DFT results

Task: estimate the RPBE on r2SCAN geometries result for Na impurity in Ni2Si (Pnma, #62) (chemical potentials bounded by the elemental phases or spontaneous vacancy formation, competing compounds not considered) (remark: the same calculation in r2SCAN missed its lab check).
Answer: Q (V_Ni mechanism, equilibrium, Ni-rich, from the most stable site) 3.40 eV and equilibrium activation energy Q for diffusion via Ni vacancies in the Si-rich limit, measured from its lowest-energy site 1.41 eV

Task: estimate the r2SCAN result for Sn impurity in Ni2Al3 (P-3m1, #164) (chemical potentials bounded by the elemental phases or spontaneous vacancy formation, competing compounds not considered) (remark: this method missed its lab check; this route is in doubt).
Answer: Q (V_Ni mechanism, equilibrium, Ni-rich, from the most stable site) 7.04 eV, equilibrium activation energy Q for diffusion via Al vacancies in the Ni-rich limit, measured from its lowest-energy site 2.83 eV, equilibrium activation energy Q for diffusion via Ni vacancies in the Al-rich limit, measured from its lowest-energy site 2.78 eV and Q (V_Al mechanism, equilibrium, Al-rich, from the most stable site) 3.90 eV

Q: What does RPBE on r2SCAN geometries give for Zn impurity in Ni3Si (Pm-3m, #221) (chemical potentials bounded by the elemental phases or spontaneous vacancy formation, competing compounds not considered) (remark: the same calculation in r2SCAN missed its lab check; this route is in doubt)?
A: The Q (V_Ni mechanism, equilibrium, Ni-rich, from the most stable site) is 3.04 eV and the equilibrium activation energy Q for diffusion via Ni vacancies in the Si-rich limit, measured from its lowest-energy site is 1.62 eV.